Computed values

| compound | space group | functional | modulus of elasticity in shear [GPa] | elastic modulus [GPa] |
|---|---|---|---|---|
| Na5H7Se4O18 | P-1 | r²SCAN | 18 | 45 |